DFT results

crystal	case	method	remark	result
amorphous In-Ga-Zn-O (In:Ga:Zn = 10:1:1)	O atom (bonded to 3 In; 2.68 Å from the defect) at an O vacancy holding one H (charge -1; as H on metal; the missing O was bonded to 3 In; nearest metals In at 1.8 Å, In at 2.2 Å, In at 2.2 Å, In at 2.9 Å and In at 3.6 Å)	r2SCAN	such values missed their lab check; a learned potential made the glass; it may ionize in a larger cell; metals trap two of the electrons, and in HSE06 such forms are almost never as stable as charge +1	nuclear quadrupole coupling constant C_Q of ¹⁷O -2.79 MHz; EFG tensor asymmetry 0.83
amorphous Ga-Zn oxide (Ga:Zn = 1:1)	O atom (bonded to 1 Ga and 2 Zn; 2.93 Å from the defect) at an O vacancy holding one H (charge +1; as H on metal; the missing O was bonded to 2 Ga and 1 Zn; nearest metals Zn at 1.9 Å, Ga at 2.0 Å, Ga at 3.1 Å, Zn at 3.3 Å and Zn at 3.5 Å)	LAK on r2SCAN geometries	such values missed their lab check; a learned potential made the glass	nuclear quadrupole coupling constant C_Q of ¹⁷O 5.26 MHz
Ga2O3 in the amorphous phase	O atom (bonded to 3 Ga; 3.63 Å from the defect) at interstitial H (charge -1; as a hydroxyl; nearest metals Ga at 2.4 Å, Ga at 2.5 Å, Ga at 2.6 Å, Ga at 2.6 Å and Ga at 2.9 Å)	r2SCAN	such values missed their lab check; a learned potential made the glass; metals trap two of the electrons; includes a lasting rearrangement of the glass	nuclear quadrupole coupling constant C_Q of ¹⁷O 5.95 MHz; EFG tensor asymmetry 0.23
amorphous Ga-Zn-O with Ga:Zn = 1:2	O atom (bonded to 2 Ga and 1 Zn; 2.81 Å from the defect) at interstitial H (charge +1; as a hydroxyl; nearest metals Ga at 2.4 Å, Zn at 2.4 Å, Zn at 2.5 Å, Zn at 2.9 Å and Zn at 3.0 Å)	HSE06 on r2SCAN geometries	such values missed their lab check; a learned potential made the glass; includes a lasting rearrangement of the glass	nuclear quadrupole coupling constant C_Q of ¹⁷O 4.10 MHz
amorphous In-Ga-Zn-O (In:Ga:Zn = 2:1:3)	O atom (bonded to 3 In and 1 Zn; 3.12 Å from the defect) at interstitial H (charge +1; as a hydroxyl; nearest metals In at 2.4 Å, Zn at 2.4 Å, Zn at 2.5 Å, Zn at 2.6 Å and Zn at 2.7 Å)	r2SCAN	such values missed their lab check; a learned potential made the glass	nuclear quadrupole coupling constant C_Q of ¹⁷O 1.92 MHz; EFG tensor asymmetry 0.88
amorphous In-Zn-O with In:Zn = 2:1	O atom (bonded to 3 In and 1 Zn; 3.92 Å from the defect) at interstitial H (charge -1; as a hydroxyl; nearest metals In at 2.4 Å, In at 2.7 Å, In at 2.7 Å, In at 3.3 Å and In at 3.4 Å)	r2SCAN	such values missed their lab check; a learned potential made the glass; it may ionize in a larger cell; metals trap two of the electrons, and in HSE06 such forms are almost never as stable as charge +1	nuclear quadrupole coupling constant C_Q of ¹⁷O -0.93 MHz; EFG tensor asymmetry 0.23
amorphous In-Ga-Zn-O (In:Ga:Zn = 3:2:1)	O atom (bonded to 3 In and 1 Ga; 3.19 Å from the defect) at interstitial H (charge -1; as a hydroxyl; nearest metals Ga at 2.4 Å, In at 2.7 Å, Ga at 2.8 Å, Ga at 3.0 Å and Ga at 3.0 Å)	LAK on r2SCAN geometries	such values missed their lab check; a learned potential made the glass; metals trap two of the electrons, and in HSE06 such forms are almost never as stable as charge +1	nuclear quadrupole coupling constant C_Q of ¹⁷O 1.01 MHz
amorphous In-Ga-Zn-O (In:Ga:Zn = 2:1:2)	O atom (bonded to 2 In and 2 Ga at 1.83 to 2.58 Å), melt-quench model no. 5, without defects	r2SCAN with semicore states	such values missed their lab check; a learned potential made the glass	nuclear quadrupole coupling constant C_Q of ¹⁷O 4.35 MHz
amorphous In-Ga-O with In:Ga = 1:5	O atom (bonded to 1 In and 2 Ga; to 3 Ga without the defect; 3.14 Å from the defect) at an O vacancy holding one H (charge +1; as H on metal; the missing O was bonded to 1 In and 2 Ga; nearest metals Ga at 1.8 Å, In at 2.3 Å, Ga at 3.0 Å, Ga at 3.6 Å and Ga at 3.7 Å)	r2SCAN	such values missed their lab check; a learned potential made the glass; includes a lasting rearrangement of the glass; the sign means little, as η is near 1	nuclear quadrupole coupling constant C_Q of ¹⁷O 4.48 MHz; EFG tensor asymmetry 0.91
amorphous In-Zn oxide (In:Zn = 1:2)	O atom (bonded to 1 In and 3 Zn; 3.22 Å from the defect) at an O vacancy holding two H (charge +2; as one H on metal and a hydroxyl; the missing O was bonded to 2 In and 1 Zn; nearest metals Zn at 1.9 Å, In at 2.0 Å, In at 2.0 Å, In at 3.2 Å and Zn at 3.9 Å)	HSE06 on r2SCAN geometries	such values missed their lab check; a learned potential made the glass	nuclear quadrupole coupling constant C_Q of ¹⁷O -3.48 MHz
amorphous In-Ga-Zn-O (In:Ga:Zn = 1:1:2)	O atom (bonded to 1 In and 2 Zn; 3.38 Å from the defect) at an O vacancy holding one H (charge -1; as H on metal; the missing O was bonded to 1 In and 3 Zn; nearest metals Zn at 1.7 Å, In at 1.8 Å, Zn at 2.2 Å, Zn at 2.5 Å and Zn at 3.5 Å)	r2SCAN	such values missed their lab check; a learned potential made the glass; it may ionize in a larger cell; metals trap two of the electrons, and in HSE06 such forms are almost never as stable as charge +1	nuclear quadrupole coupling constant C_Q of ¹⁷O 4.65 MHz; EFG tensor asymmetry 0.54
amorphous Ga-Zn-O with Ga:Zn = 5:1	O atom (of a hydroxyl; neighbours Ga at 1.90 Å (which has 4 O), Zn at 1.97 Å (4 O); H at 1.032 Å; 1.03 Å from the defect) at interstitial H (charge +1; as a hydroxyl; nearest metals Ga at 2.3 Å, Zn at 2.3 Å, Ga at 2.7 Å, Ga at 3.0 Å and Ga at 3.6 Å)	HSE06 on r2SCAN geometries	such values missed their lab check; a learned potential made the glass	nuclear quadrupole coupling constant C_Q of ¹⁷O 6.12 MHz; EFG tensor asymmetry 0.20
amorphous In-Ga-Zn-O (In:Ga:Zn = 1:1:4)	O atom (bonded to 1 Ga and 2 Zn at 1.83 to 1.94 Å), melt-quench model no. 5, without defects	LAK on r2SCAN geometries	such values missed their lab check; a learned potential made the glass	nuclear quadrupole coupling constant C_Q of ¹⁷O 4.84 MHz
amorphous In-Zn oxide (In:Zn = 1:5)	O atom (bonded to 1 In and 3 Zn; 2.91 Å from the defect) at interstitial H (charge -1; as a hydroxyl; nearest metals Zn at 2.4 Å, Zn at 2.5 Å, Zn at 2.7 Å, Zn at 2.8 Å and Zn at 2.8 Å)	r2SCAN	such values missed their lab check; a learned potential made the glass; it may ionize in a larger cell; metals trap two of the electrons, and in HSE06 such forms are almost never as stable as charge +1	nuclear quadrupole coupling constant C_Q of ¹⁷O -2.35 MHz; EFG tensor asymmetry 0.82
amorphous In-Ga-O with In:Ga = 2:1	O atom (bonded to 3 Ga; 2.38 Å from the defect) at interstitial H (charge -1; as H on metal; nearest metals Ga at 1.8 Å, In at 1.9 Å, Ga at 2.5 Å, Ga at 2.9 Å and Ga at 3.1 Å)	LAK on r2SCAN geometries	such values missed their lab check; a learned potential made the glass; usually not the lowest form at this charge	nuclear quadrupole coupling constant C_Q of ¹⁷O 6.78 MHz
amorphous In-Ga-Zn-O (In:Ga:Zn = 2:1:1)	O atom (bonded to 1 In, 1 Ga and 2 Zn; 3.56 Å from the defect) at an O vacancy holding one H (charge -1; as H on metal; the missing O was bonded to 1 In and 2 Ga; nearest metals Ga at 1.9 Å, Ga at 2.0 Å, In at 2.3 Å, In at 3.0 Å and Zn at 3.5 Å)	r2SCAN	such values missed their lab check; a learned potential made the glass; it may ionize in a larger cell; metals trap two of the electrons, and in HSE06 such forms are almost never as stable as charge +1	nuclear quadrupole coupling constant C_Q of ¹⁷O 2.71 MHz; EFG tensor asymmetry 0.66